Simulation summary

film of Ca4Bi2O(001) on trigonal SiO2(10-11), coincidence cell 2
functional: r²SCAN+rVV10
closest atomic contact across the interface: 2.15 Å

Im-3m Mo(110) on P3221 SiO2(10-10)
functional: r²SCAN+rVV10
closest atomic contact across the interface: 2.10 Å

film of K3Sb(0001) on Si(111), coincidence cell 4
functional: r²SCAN+rVV10
closest atomic contact across the interface: 2.64 Å

film of Cu(110) on La2Hf2O7(110)
functional: r²SCAN+rVV10
closest atomic contact across the interface: 1.91 Å
interfacial dipole: 1.59 eV

I4/mmm Mn2Au(001) on R-3m NaScO2(10-14)
functional: r²SCAN+rVV10
closest atomic contact across the interface: 2.02 Å
interfacial dipole: 2.62 eV

film of tetragonal MoO2(100) on Mg2NF(101), coincidence cell 2
functional: r²SCAN+rVV10
closest atomic contact across the interface: 1.95 Å
interfacial dipole: 1.96 eV

P63/mmc Ta2AlC(0001) on F-43m ZnS(110)
functional: r²SCAN+rVV10
closest atomic contact across the interface: 2.50 Å
interfacial dipole: 1.24 eV

film of RhSi(111) on rhombohedral MoS2(0001)
functional: r²SCAN+rVV10
closest atomic contact across the interface: 2.40 Å
interfacial dipole: 0.0338 eV

film of AlB2(0001) on Si3Ge(112) [diamond structure (110)]
functional: r²SCAN+rVV10
closest atomic contact across the interface: 2.03 Å
interfacial dipole: 1.23 eV

film of ZrRh3(100) on monoclinic Al2O3(100)
functional: r²SCAN+rVV10
closest atomic contact across the interface: 2.25 Å
interfacial dipole: 1.48 eV

Im-3m Ta(110) on P21/c PrCuS2(001)
functional: r²SCAN+rVV10
closest atomic contact across the interface: 2.44 Å
interfacial dipole: 0.415 eV

film of TiAl(110) on InGaN2(100) [wurtzite (11-20)]
functional: r²SCAN+rVV10
closest atomic contact across the interface: 1.94 Å
interfacial dipole: 0.628 eV

P-6m2 MoC(10-10) on F-43m TaRuSb(110)
functional: r²SCAN+rVV10
closest atomic contact across the interface: 2.00 Å
interfacial dipole: 1.65 eV

R3c BiAlO3(11-20) on P3221 SiO2(10-10)
functional: r²SCAN+rVV10
closest atomic contact across the interface: 1.58 Å

film of Ag(111) on Nd2O2S(0001)
functional: r²SCAN+rVV10
closest atomic contact across the interface: 2.43 Å
interfacial dipole: 1.06 eV

film of TiSe2(0001) on RbNdO2(0001)
functional: r²SCAN+rVV10
closest atomic contact across the interface: 3.55 Å
interfacial dipole: 3.82 eV

Fm-3m Ag(100) on C2/c Bi2Se3O10(110), fit 2
functional: r²SCAN+rVV10
closest atomic contact across the interface: 2.38 Å
interfacial dipole: -0.168 eV

Pm-3m TbZn(110) on C2221 Y3TaO7(100)
functional: r²SCAN+rVV10
closest atomic contact across the interface: 2.30 Å
interfacial dipole: 2.62 eV

film of hexagonal Co(0001) on CdCN2(01-12)
functional: r²SCAN+rVV10
closest atomic contact across the interface: 1.99 Å
interfacial dipole: 1.40 eV

P63/mmc Tm(10-10) on R-3m LaCuO2(01-12)
functional: r²SCAN+rVV10
closest atomic contact across the interface: 2.11 Å
interfacial dipole: 1.42 eV

film of LiPd(0001) on GaPO4(0001), coincidence cell 2
functional: r²SCAN+rVV10
closest atomic contact across the interface: 1.83 Å
interfacial dipole: -0.657 eV

film of SrPd5(0001) on La2Pd2O5(110)
functional: r²SCAN+rVV10
closest atomic contact across the interface: 2.12 Å
interfacial dipole: 1.84 eV

R-3m PdCoO2(0001) on P63/mmc Sc2O2S(0001), fit 2
functional: r²SCAN+rVV10
closest atomic contact across the interface: 2.06 Å
interfacial dipole: 0.570 eV

film of cubic C(110) on TbNiSb(110)
functional: r²SCAN+rVV10
closest atomic contact across the interface: 2.09 Å

film of Cu(100) on Cu2WS4(001)
functional: r²SCAN+rVV10
closest atomic contact across the interface: 2.23 Å
interfacial dipole: -0.0280 eV

Fm-3m TbAs(100) on Immm Na2PtO2(010)
functional: r²SCAN+rVV10
closest atomic contact across the interface: 2.54 Å
interfacial dipole: 1.37 eV

film of Ta(100) on ZnSiN2(010)
functional: r²SCAN+rVV10
closest atomic contact across the interface: 2.09 Å
interfacial dipole: -0.423 eV

Pnma NiSi(001) on P3121 GeO2(10-10)
functional: r²SCAN+rVV10
closest atomic contact across the interface: 1.63 Å

film of Mg(0001) on Zn2SiO4(11-20)
functional: r²SCAN+rVV10
closest atomic contact across the interface: 2.00 Å
interfacial dipole: -1.69 eV

film of Pt(100) on ScF3(100)
functional: r²SCAN+rVV10
closest atomic contact across the interface: 2.23 Å
interfacial dipole: 0.0419 eV

Fd-3m Ti2C(100) on I-42m Cu2HgSiTe4(001)
functional: r²SCAN+rVV10
closest atomic contact across the interface: 2.71 Å
interfacial dipole: -0.785 eV

film of Ba2ZrO4(001) on Si(100)
functional: r²SCAN+rVV10
closest atomic contact across the interface: 1.69 Å
interfacial dipole: -3.75 eV